{"compound": "MnAu2", "space_group": "Pnma", "system": "Zn substituting for Mn, 1 in 8", "method": "r2SCAN", "density of states within about 0.4 eV of the Fermi level [states/eV per atom]": 0.378, "spin polarisation near the Fermi level [%]": -3.55, "net spin moment of the cell [μB]": 4.282, "largest spin moment on one atom [μB]": 4.184}
{"compound": "Al2Co3Ti", "space_group": "P4/mmm", "method": "PBEsol", "density of states within about 0.2 eV of the Fermi level [states/eV per atom]": 0.606, "spin polarisation near the Fermi level [%]": 18.10, "largest spin moment on one atom [μB]": 0.377, "shear modulus (Hill average) [GPa]": 87.51, "Young's modulus (Hill average) [GPa]": 227.3, "elastic constant C11 [GPa]": 257.0}
{"compound": "MnSr2Ge2O7", "space_group": "P-42_1m", "system": "neutral Ge on the Sr site, periodic cell with 48 atoms", "method": "r2SCAN+rVV10", "net spin moment of the cell [μB]": 20, "largest spin moment on one atom [μB]": 4.176}
{"compound": "Ir6MnTi5(001)", "space_group": "P2/m", "system": "t_film = 19.8 Å", "method": "HSE06", "remark": "not the ground state", "theoretical band gap [eV]": 0.00}
{"compound": "CrTiMn2Te6", "space_group": "R3", "system": "neutral Te on the Mn site (next to 6 Te and 1 Ti), periodic cell with 30 atoms", "method": "PBEsol", "density of states within about 0.4 eV of the Fermi level [states/eV per atom]": 0.704, "spin polarisation near the Fermi level [%]": 2.85, "net spin moment of the cell [μB]": 2.65, "largest spin moment on one atom [μB]": 3.205}
{"compound": "Sn2Ir(311)", "space_group": "Fm-3m", "system": "t_film = 9.6 Å", "method": "WC", "work function [eV]": 4.59}
{"compound": "zinc germanium dinitride(110)", "space_group": "I-42d", "system": "t_film = 8.0 Å", "measured": "bulk ZnGeN2 (Pna21): band gap 3.2 eV", "method": "SOGGA", "theoretical band gap [eV]": 1.31}
{"compound": "Sc6N5", "space_group": "C2/m", "method": "LDA", "density of states within about 0.4 eV of the Fermi level [states/eV per atom]": 0.264}